Calculations on Sn$_{\mathrm{Fe}}$ in FeAl$_6$ in #63 (dopant: Sn, 25%) with LDA yield a N(E) within ~0.4 eV of E$_F$ of 0.441 states/eV per atom.
Calculations on Hf$_2$Ni$_2$GaBi in #122 with HSE06 yield a calculated energy band gap of 0.44 eV.
With optB88-vdW, we obtain for neutral Vac$_{\mathrm{O}}$ in a sheet of CaO$_4$Cl$_2$ (28-atom host supercell) (remark: doubtful) a valence band maximum below the vacuum level of 4.98 eV.
With HISS, we obtain for Mg2PdAu8 in C2/m a N(E) within ~0.4 eV of E$_F$ of 0.217 states/eV per atom.
With r²SCAN, we obtain for the (010) surface of CaZn2Sb2 in Amm2 (12.9 Å film) a workfunction of 4.26 eV.
With r²SCAN, we obtain for Ca$_{\mathrm{Ti}}$ in NiAs-type TiSe in #194 (1/18 substitution) a substitutional energy of -0.42 eV.
With PBEsol+DMFT, we obtain for Co$_5$NiS$_8$ in #216 a maximum long-time d-shell magnetic moment in the paramagnetic phase of 0.459 μB and a largest instantaneous d-electron local moment of 1.558 μB.
Calculations on Mg$_2$Pb$_6$Te$_5$SSe$_2$ in #1 with MACE-MPA-0 (machine-learned potential) yield a transverse sound velocity v$_t$ of the polycrystalline aggregate of 1.499 km/s and a θ$_D$^el of 156.7 K.
With PBEsol, we obtain for neutral Va$_{\mathrm{Ge}}$ in V$_6$SnGe in #200 (vs. pure elements, 32 atoms/cell) a ΔE$_f$ of 5.24 eV.
Calculations on Fe$_3$Pd$_4$Ni in #12 with HSE03 (remark: doubtful: the cells may be in different spin or electronic states, so their differences needn't come from the stated change) yield a N(E) within ~0.4 eV of E$_F$ of 0.379 states/eV per atom, a DOS spin polarization near E$_F$ of -46.64 % and a highest spin magnetic moment among all atomic sites of 3.647 μB.
Calculations on a (1 0 0)-oriented Ca$_2$Au$_2$Al surface in #15 (thickness t = 4.9 Å) with HSE06 yield a workfunction of 2.84 eV.
Calculations on As$_{\mathrm{Se}}$ (4-fold site) in CuBiSe$_2$ in #62 (1/16 substitution) with r²SCAN yield a substitutional energy of 1.04 eV.
With MACE-MPA-0 (machine-learned potential), we obtain for Ni$_5$Co$_2$Cu$_4$ in #8 a transverse sound velocity v$_t$ of the polycrystalline aggregate of 2.959 km/s and a θ$_D$^el of 438.3 K.
Calculations on the (110) surface of BaCd in Pm-3m (14.7 Å film) with PBEsol yield a workfunction of 2.61 eV.
Calculations on a sheet of TaVMo2O11 in R3m (2 layers) with r2SCAN+D3(BJ) yield a cleavage energy of 0.58 J m⁻².
With r²SCAN, we obtain for PtPdNi$_6$ in #25 a calculated energy band gap of 0.00 eV.
Calculations on Hg$_{\mathrm{Au}}$ (next to 7 Au and 3 In) in Au$_7$In$_3$ in #165 (1/42 substitution) with vdW-DF3-opt2 yield a N(E) within ~0.4 eV of E$_F$ of 0.264 states/eV per atom.
Calculations on In substituting for Mg in Mg2Pd8Zn in Cmmm (1 in 6) with AM05 (remark: doubtful: it includes the strain energy of another functional's geometry) yield a substitutional energy of 0.00 eV.
With r2SCAN+rVV10, we obtain for a (11$\bar{2}$0)-oriented RbCrSe$_2$ surface in #166 (thickness t = 5.7 Å) a total magnetic moment per atom of 0.75 μ_B/atom.
With r²SCAN, we obtain for Ag$_{\mathrm{Cu}}$ in KNaCuAs in #11 (1/8 substitution) a substitutional energy of -0.03 eV.
With mBEEF, we obtain for a (0 0 1)-oriented SrHN surface in #63 (thickness t = 16.3 Å) a valence band maximum below the vacuum level of 2.94 eV.
With r2SCAN+rVV10, we obtain for a freestanding sheet of ScInTe$_3$ in #36 (1 layer thick) an E$_{vac}$ − E$_{CBM}$ of 4.61 eV.
With PBEsol, we obtain for Ce$_4$Cu$_4$O$_4$Te$_3$S in #107 a density of 7.496 g cm⁻³, an avg. NN distance r$_{NN}$ of 2.397 Å, a cell parameter a of 5.673 Å, a c of 17.81 Å, a Te–neighbour distance averaged over the 4 closest atoms of 2.629 Å and a S–neighbour distance averaged over the 4 closest atoms of 2.360 Å.
Calculations on a (1 1 0)-oriented La$_2$PAs surface in #123 (thickness t = 12.1 Å) with PBEsol yield a specific surface energy of 0.66 J m⁻².